Simulation summary

r2SCAN+rVV10 on rescaled rev-vdW-DF2 geometries gives S at a subsurface interstitial site of the Ni-terminated δ-phase Ni$_{2}$Si(100) surface (axes b < a < c, 1.9 S atoms/nm², most stable site up to 2.15 Å deep) (remark: the same calculation in rev-vdW-DF2 missed its lab check on pure metals; the clean slab may be magnetic; a host atom moved far off its site) an energy change on absorbing S from H$_{2}$S(g) and releasing H$_{2}$(g) (negative if energetically favourable) of 1.12 eV.
r2SCAN+rVV10 on rescaled rev-vdW-DF2 geometries gives interstitial chlorine just below the silicon-terminated (011) surface of IrSi (axes b < a < c, 1.3 Cl atoms/nm², most stable site up to 2.15 Å deep) (remark: the same calculation in rev-vdW-DF2 missed its lab check on pure metals; a host atom moved far off its site; metastable, as a structure with a displaced host atom lies over 1 eV lower) a chlorine incorporation energy for μ_Cl = E(HCl) − ½ E(H$_{2}$) (gas-phase references, negative if exothermic) of 5.50 eV and an energy relative to adsorbed Cl of 6.98 eV.
rev-vdW-DF2 predicts that subsurface interstitial N under the Si-terminated PtSi(011) surface (axes b < a < c, 1.3 N atoms/nm², most stable site 2.37 to 4.73 Å deep) (remark: this method missed its lab check on pure metals) has an incorporation energy of N with μ_N = E(NH$_{3}$) − 3/2 E(H$_{2}$) (gas-phase molecules, negative when exothermic) of 2.31 eV.
rev-vdW-DF2 predicts that an interstitial S atom in the subsurface layers of the Ni/Si-terminated NiSi(010) slab (axes b < a < c, 1.7 S atoms/nm², most stable site 2.15 to 4.3 Å deep) (remark: this method missed its lab check on pure metals; metastable, as a structure with a displaced host atom lies over 1 eV lower) has an energy change on absorbing S from H$_{2}$S(g) and releasing H$_{2}$(g) (negative if energetically favourable) of 3.12 eV and an energy relative to adsorbed S of 5.03 eV.
r2SCAN+rVV10 on rescaled rev-vdW-DF2 geometries predicts that Si-terminated C49-TiSi$_{2}$(021) with subsurface interstitial H (axes a < c < b, 1.2 H atoms/nm², most stable site 2.37 to 4.73 Å deep) (remark: the same calculation in rev-vdW-DF2 missed its lab check on pure metals; the real surface would probably be partly covered by its own adatoms) has a ΔE$_{abs}$ for ½ H$_{2}$(g) → H(abs) (exothermic negative) of 0.89 eV and an energy relative to adsorbed H of 1.33 eV.
r2SCAN+rVV10 on rescaled rev-vdW-DF2 geometries predicts that F in a subsurface interstitial site of stepped Rh(211) (1.4 F atoms/nm², most stable site 2.15 to 4.3 Å deep) (remark: the same calculation in rev-vdW-DF2 missed its lab check on pure metals; the slab may have a lower magnetic state; metastable, as a structure with a displaced host atom lies lower) has a fluorine incorporation energy for μ_F = E(HF) − ½ E(H$_{2}$) (gas-phase references, negative if exothermic) of 4.84 eV and an energy relative to adsorbed F of 5.54 eV.
RPBE on rescaled rev-vdW-DF2 geometries gives subsurface interstitial N under the Si/Ti-terminated TiSi(210) surface (axes b < c < a, 1.0 N atoms/nm², most stable site 2.15 to 4.3 Å deep) (remark: the same calculation in rev-vdW-DF2 missed its lab check on pure metals) an incorporation energy of N with μ_N = E(NH$_{3}$) − 3/2 E(H$_{2}$) (gas-phase molecules, negative when exothermic) of 1.39 eV and an energy relative to adsorbed N of 1.36 eV.